We ran r2SCAN+rVV10 on rescaled rev-vdW-DF2 geometries on a single C_Si defect 1.4 Å beneath the Si-terminated NiSi2(111) surface (C moves off-site on relaxation) (remark: the same calculation in rev-vdW-DF2 missed its lab check on pure metals; metastable, as a structure with a displaced host atom lies lower; reference state: a whole plane shifted sideways, so it may depend on the slab's size) and found that its seg. energy (ref. like site at depth 4.6 Å, negative favors this site) is -0.18 eV.

We ran rev-vdW-DF2 on the reaction SiH4* + F* → SiH3* + HF* on Si-terminated tetragonal MoSi2(112) (remark: not checked against measurements) and found that its reaction energy with each species adsorbed separately is 0.90 eV.

We ran transition-state theory on rev-vdW-DF2 with r2SCAN+rVV10's prefactor on a single W adatom on bare Si(100), with buckled dimers (p(2×2)) (remark: the same calculation in r2SCAN+rVV10 missed its lab check on barriers; it lies within the top layers, so is no ordinary adatom; assumes that the spin changes freely along the path) and found that its rate constant k_hop(25 °C) per path, easiest direction is 3.2e-29 s⁻¹, its rate constant k_hop(100 °C) per path, easiest direction is 7.2e-21 s⁻¹, its rate constant k_hop(250 °C) per path, easiest direction is 2.4e-11 s⁻¹ and its rate constant k_hop(400 °C) per path, easiest direction is 4.6e-06 s⁻¹.

When a Ga atom (bonded to 4 O at 1.80 to 1.85 Å) in amorphous Ga2O3 (a-Ga2O3) (non-defective cell, melt-quench realization 2) is calculated with r2SCAN meta-GGA (remark: such values missed their lab check; a learned potential made the glass), the ⁷¹Ga quadrupolar coupling constant C_Q is 19.5 MHz and the electric field gradient asymmetry parameter is 0.85.